DFT results

Q: What does r²SCAN+rVV10//rev-vdW-DF2 give for the reaction SiCl(CH3)2* → Si(CH3)2* + Cl* on Ir(111) (remark: the same calculation in rev-vdW-DF2 missed its lab check)?
A: The activation barrier from the adsorbed reactant is 0.43 eV.

Q: What does RPBE//rev-vdW-DF2 give for the dissociation of adsorbed SiBrCH3 into adsorbed SiCH3 and adsorbed Br on the Si-terminated (021) surface of C49-TiSi2 (indexed with a < c < b) (remark: the saddle is mainly another motion than the bond's breaking)?
A: The activation barrier from the adsorbed reactant is 0.45 eV.